PBEsol at r2SCAN's lattice run on diamond (C), pair made of a substitutional nitrogen atom and a substitutional nitrogen atom (N_C–N_C), 0 charge state, D3d symmetry finished: d_avg(N–C) for the second of two defect N atoms (3 C neighbors) = 1.444 Å, mean separation of one of the defect's two nitrogen atoms from 3 neighbouring carbon atoms = 1.444 Å